DFT results

compound	case	functional	remark	result
c-Si	Zn substitutional next to a F interstitial defect, charge 0, spin 1/2, about Cs symmetry, nucleus: Si with 4 Si at 2.35 to 2.36 Å, 6.09 Å from the atom with the most spin, mean of 2 alike	DD-PBE0 on HSE06 geometries	the isotropic part lacks core polarization	²⁹Si isotropic hf coupling (Axx + Ayy + Azz)/3 -8.13 MHz; anisotropic HF interaction constant b for ²⁹Si (defined by A∥ = a + 2b) -3.50 MHz
Sc-doped wurtzite GaN with Sc on 50% of cation sites	(0001) film at -3% biaxial strain, one quasi-random Ga24Sc24N48 cell, lowest unconstrained path found for polarization reversal in 48 formula units	DFT (LDA)	not checked against measurements	activation barrier for ferroelectric switching 80.0 meV per formula unit